Computed values

Formula & Space group & System & Functional & Remark & Result \\
\hline
magnesium monoxide & - & (B_Mg–Ti_Mg) defect complex, charge +1, spin 1, about C1 symmetry, nucleus: O with 5 Mg at 2.08 to 2.12 Å and 1 Ti at 2.18 Å, 2.18 Å from the atom with the most spin & DD-PBE0 on HSE06 geometries & - & Fermi contact hyperfine coupling a_iso of ¹⁷O 0.18 MHz; anisotropic part b of the ¹⁷O hyperfine interaction (A∥ = a_iso + 2b) -2.35 MHz; quadrupolar coupling constant χ of oxygen-17 0.53 MHz; spin density integrated over the atom's Voronoi cell 0.039 electrons \\
hexagonal La2O3 & P-3m1 & Cu on La's site, charge +2, spin 1, about C1 symmetry, nucleus: O with 3 La at 2.28 to 2.36 Å, 3.23 Å from the atom with the most spin & r²SCAN on HSE06 geometries & a lower, rearranged state exists; in a test radical the isotropic part was over 25% off the all-electron value & Fermi contact hyperfine coupling a_iso of ¹⁷O -6.59 MHz; anisotropic part b of the ¹⁷O hyperfine interaction (A∥ = a_iso + 2b) -5.98 MHz \\